Calculated properties

Formula & Space group & Case & Functional & G₀W₀ ionisation potential (IP) [eV] & G0W0 electron affinity of the most stable surface [eV] \\
\hline
tetragonal PbF$_{4}$(001) surface & #139 & - & band alignment in G0W0 (on r²SCAN's bands) & 12.69 & 7.92 \\
TlZn2Ga3S8 & P-4 & (120) surface & band alignment in G0W0 (on r²SCAN's bands) & 7.68 & 4.64 \\
trigonal SrGeTeO$_{6}$(0001) surface & #149 & - & band alignment in G0W0 (on r²SCAN's bands) & 6.29 & 0.15 \\
orthorhombic InOCl(001) surface & #59 & - & band alignment in G0W0 (on r²SCAN's bands) & 9.26 & 4.71 \\